DFT results

a single Ta adatom on Hf(0001) by GGA-PBEsol → minimum adatom–Hf distance at the TS of the lowest-barrier hop 2.66 Å, perpendicular height at the transition state for the most favourable hop, referenced to the clean surface's highest atom 1.95 Å, unsigned Hirshfeld spin moment of the adatom in the transition state for the easiest hop 1.45 μ_B